Computed values

bare NiSi(010), in the setting Pnma, whose b is the shortest axis, reaction MoO2Cl2 → MoO2Cl* + Cl* at a full inhibitor layer of butanethiol (bound by BuSH → C4H9S* + H*; 4.4 per nm²), less one molecule per cell,, 1.13 nm² cell, gas at 10 Pa / transition-state theory on r²SCAN+rVV10 (remark: not checked against measurements; from a constrained structure, not a true saddle; the reference layer relaxed to a lower form; the slab has a lower form; the top may be a constrained point on the way into the layer; with estimated vibrations) / log10 of the first-order pre-exponential factor for reaction of the adsorbed species in s⁻¹ at 400 °C: 12.2 / log10 of the surface reaction rate constant relative to the adsorbed state, k in s⁻¹, T = 400 °C: 10.5
clean (100) surface of TiN, reaction MoO2Cl2 → MoO2Cl* + Cl* at a full inhibitor layer of methanesulfonic acid (bound by MeSO3H → CH3SO3* + ½ H2; 5.6 per nm²), 1.78 nm² slab cell, gas phase at 10 Pa / transition-state theory on r²SCAN+rVV10 (remark: not checked against measurements; from a constrained structure, not a true saddle; its electronic state is in doubt; with estimated vibrations) / log10 of the first-order pre-exponential factor for reaction of the adsorbed species in s⁻¹ at 400 °C: 10.5 / log10 of the surface reaction rate constant relative to the adsorbed state, k in s⁻¹, T = 400 °C: -25.9
bare Ta(110), reaction Hf(NMe2)4 → HfC6H18N3* + C2H5N* + H* (in which further bonds part too; Hf(NMe2)4 = tetrakis(dimethylamido)hafnium), 1.23 nm² cell, gas at 10 Pa / transition-state theory on r²SCAN+rVV10 (remark: this method missed its lab check on sticking probabilities; with estimated vibrations) / log10 of the first-order pre-exponential factor for reaction of the adsorbed species in s⁻¹ at 250 °C: 12.4 / log10 of the surface reaction rate constant relative to the adsorbed state, k in s⁻¹, T = 250 °C: 8.2
amorphous SiO₂ surface with an OH density of 4.1 nm⁻², reaction O-H* + Ir(MeCp)(chd) → O-Ir(MeCp)(chd·H)* (Ir(MeCp)(chd) = (1,3-cyclohexadiene)(methylcyclopentadienyl)iridium), 1.45 nm² slab cell, gas phase at 10 Pa / transition-state theory on r²SCAN+rVV10 (remark: this method missed its lab check on sticking probabilities; one patch of a glass that a learned potential made; the saddle may be that of another motion; the slab has a lower form; with estimated vibrations) / log10 of the first-order pre-exponential factor for reaction of the adsorbed species in s⁻¹ at 250 °C: 11.9 / log10 of the surface reaction rate constant relative to the adsorbed state, k in s⁻¹, T = 250 °C: 3.6
bare ruthenium(0001), reaction MoO2Cl2 → MoOCl2* + O* at a full inhibitor layer of butanal (bound by butanal → C4H7O* + ½ H2; 3.8 per nm²), 1.57 nm² slab cell, gas phase at 10 Pa / transition-state theory on r²SCAN+rVV10 (remark: not checked against measurements; a higher saddle may lie on the way; an unconfirmed saddle; the inhibitors move aside, over an unknown barrier; with estimated vibrations) / log10 of the first-order pre-exponential factor for reaction of the adsorbed species in s⁻¹ at 400 °C: 13.2 / log10 of the surface reaction rate constant relative to the adsorbed state, k in s⁻¹, T = 400 °C: 10.0
hydrogen-passivated Si₀.₅Ge₀.₅(100)-(2×1) surface with a single H on every dimer atom, reaction GeCl4 → GeCl3* + Cl* (opening one of the surface's Si-Ge bonds), 1.22 nm² slab cell, gas phase at 10 Pa / transition-state theory on r²SCAN+rVV10 (remark: this method missed its lab check on sticking probabilities; a lower path may exist; an upper limit; one random arrangement of the alloy; other bonds change too; with estimated vibrations) / log10 of the first-order pre-exponential factor for reaction of the adsorbed species in s⁻¹ at 250 °C: 12.4 / log10 of the surface reaction rate constant relative to the adsorbed state, k in s⁻¹, T = 250 °C: -2.7
bare tungsten(110), reaction Mo(cht)(CO)3 → C10H7MoO3* + H* (by C-H scission; Mo(cht)(CO)3 = tricarbonyl(cycloheptatriene)molybdenum) at a full inhibitor layer of ethanol (bound by EtOH → C2H5O* + ½ H2; 6.7 per nm²), 1.48 nm² slab cell, gas phase at 10 Pa / transition-state theory on r²SCAN+rVV10 (remark: not checked against measurements; an unconfirmed saddle; the inhibitors move aside, over an unknown barrier; with estimated vibrations) / log10 of the first-order pre-exponential factor for reaction of the adsorbed species in s⁻¹ at 250 °C: 9.4
amorphous TiO₂ surface with an OH density of 4.1 nm⁻², reaction O-H* + Mo(C6H6)2 → O-Mo(C6H6)(C6H6·H)*, 1.46 nm² slab cell, gas phase at 10 Pa / transition-state theory on r²SCAN+rVV10 (remark: this method missed its lab check on sticking probabilities; a lower path may exist; an electron probably moves on adsorption; one patch of a glass that a learned potential made; the adsorbed molecule is an ion; the path was followed in a higher electronic state; with estimated vibrations) / log10 of the first-order pre-exponential factor for reaction of the adsorbed species in s⁻¹ at 250 °C: 13.1 / log10 of the surface reaction rate constant relative to the adsorbed state, k in s⁻¹, T = 250 °C: -2.6
β-Si₃N₄(0001) with 6.0 Si-H/nm² and 6.0 NH/nm², reaction Si-H* + Ru(tmm)(CO)3 → Si-Ru(CO)3(tmm·H)* (Ru(tmm)(CO)3 = tricarbonyl(trimethylenemethane)ruthenium), 1.50 nm² slab cell, gas phase at 10 Pa / transition-state theory on r²SCAN+rVV10 (remark: this method missed its lab check on sticking probabilities; from a constrained structure, not a true saddle; with estimated vibrations) / log10 of the first-order pre-exponential factor for reaction of the adsorbed species in s⁻¹ at 250 °C: 11.3 / log10 of the surface reaction rate constant relative to the adsorbed state, k in s⁻¹, T = 250 °C: -7.8
bare copper(110), reaction [C6H6N]* + MoCl5 → Cl* + [C6H6N]MoCl4* at a full inhibitor layer of aniline (bound by aniline → C6H6N* + ½ H2; 3.7 per nm²), 1.08 nm² slab cell, gas phase at 10 Pa / transition-state theory on r²SCAN+rVV10 (remark: not checked against measurements; a lower path may exist; an unconfirmed saddle; each molecule is taken to wait as the bound ion; the adsorbed precursor is ionized, so this holds only at about one per cell; with estimated vibrations) / log10 of the first-order pre-exponential factor for reaction of the adsorbed species in s⁻¹ at 400 °C: 11.8 / log10 of the surface reaction rate constant relative to the adsorbed state, k in s⁻¹, T = 400 °C: 8.0
H-passivated Si(100)-2×1 with each dimer atom bonded to one H, reaction MoOCl4 → MoOCl3* + Cl* (opening one of the surface's Si-Si bonds), 1.18 nm² slab cell, gas phase at 10 Pa / transition-state theory on r²SCAN+rVV10 (remark: this method missed its lab check on sticking probabilities; a higher saddle may lie on the way; a spin crossing wasn't calculated; an electron probably moves on adsorption; an unconfirmed saddle; from a constrained structure, not a true saddle; its electronic state is in doubt; the path was followed in a higher electronic state) / log10 of the first-order pre-exponential factor for reaction of the adsorbed species in s⁻¹ at 250 °C: 13.1 / log10 of the surface reaction rate constant relative to the adsorbed state, k in s⁻¹, T = 250 °C: 4.0
amorphous MoO3 with 4.1 OH per nm² (a model of molybdenum's native oxide), reaction [C2H3O2]* + MoO2Cl2 → Cl* + [C2H3O2]MoO2Cl* at a full inhibitor layer of acetic acid (bound by AcOH + OH* → C2H3O2* + H2O; 4.1 per nm²), less one molecule per cell,, 1.46 nm² cell, gas at 10 Pa / transition-state theory on r²SCAN+rVV10 (remark: not checked against measurements; a structure isn't fully relaxed; from a constrained structure, not a true saddle; one patch of a glass that a learned potential made; the reference layer relaxed to a lower form; with estimated vibrations) / log10 of the first-order pre-exponential factor for reaction of the adsorbed species in s⁻¹ at 400 °C: 13.2 / log10 of the surface reaction rate constant relative to the adsorbed state, k in s⁻¹, T = 400 °C: 8.0